DFT results

compound	symmetry	system	functional	remark	calculated VBM–CBM gap [eV]	measured
FeGa2Te4	P-42m	-	optB88-vdW	not the ground state	0.00	-
Al3GaC2O2	Fmm2	uniaxial [010] strain of +1.6%	r2SCAN+SOC	-	1.47	-
B1 cadmium oxide	-	-	HSEsol	-	0.77	optical gap 2.1 eV (mostly optical gaps, may exceed electronic gap)
HfCrSi2C4	P3m1	constrained to the HfMoSi2C4 lattice	HISS	-	0.30	-
Zr3NiN	Cmcm	-	r2SCAN+rVV10	-	0.00	-
MoNiAl	Imma	-	HSE06 hybrid DFT	-	0.00	-
ReOs	Pmma	-	HSE06 hybrid DFT	-	0.00	-
Hf2N2S	I4/mmm	-	LC-ωPBE	-	7.72	-